Computed values

Task: estimate the HSE06 result for BiZnO3 (R3).
Answer: computed smallest direct band-gap energy E_g,dir 2.25 eV

Task: estimate the HSE06 result for β-calcium nitride.
Answer: computed smallest direct band-gap energy E_g,dir 1.83 eV
When Ca3N2 (α, anti-bixbyite, Ia-3) is measured, the band gap is 1.55 eV.

Q: What does HSEsol give for trigonal La2SeS2 (#164)?
A: The computed smallest direct band-gap energy E_g,dir is 3.02 eV, the density is 5.14 g/cm³ and the E_hull (compound itself excluded from the hull) is 31 meV per atom.

Q: What does HSE06 give for tetragonal CuGaGeS4 (#82)?
A: The computed smallest direct band-gap energy E_g,dir is 2.08 eV and the computed E_g (with SOC) is 2.08 eV.

Q: What does HSE06 give for PbAu2F8 (P-1)?
A: The computed smallest direct band-gap energy E_g,dir is 3.21 eV.

Task: estimate the HSE06 result for monoclinic ordered Sr0.5Ca1.5Si (#11).
Answer: computed smallest direct band-gap energy E_g,dir 0.78 eV

Q: What does r2SCAN+U give for orthorhombic BaY2CoO5 (#62)?
A: The computed smallest direct band-gap energy E_g,dir is 2.69 eV and the computed E_g (with SOC) is 2.69 eV.

Q: What does HSE06 give for AgPtO2 (P2/m)?
A: The computed smallest direct band-gap energy E_g,dir is 1.96 eV, the density is 10.23 g/cm³ and the E_hull (compound itself excluded from the hull) is 4 meV per atom.